According to r2SCAN meta-GGA, La<sub>5</sub>CuTi<sub>2</sub>O<sub>7</sub>S<sub>5</sub>(100) surface [Pnma, no. 62] (S termination above O, from the bulk band edges) has a conduction band minimum below the vacuum level of 3.26 eV.
At the HSE06 hybrid DFT level, orthorhombic perovskite copper selenite(101) surface (O termination above 2 Se, 2 O and 2 O, from the bulk band edges) shows a conduction band minimum below the vacuum level of 4.57 eV.
According to r²SCAN+U, MnGe<sub>2</sub>F<sub>6</sub>(001) surface [C2/c, no. 15] (F termination above GeF<sub>2</sub>, from the bulk band edges) has a conduction band minimum below the vacuum level of 2.40 eV.
According to HSE06 hybrid DFT, the (10-1) surface of Ag2CO3 [P21/m] (ending in 2 O over C, from the bulk band edges) has a conduction band minimum below the vacuum level of 4.02 eV.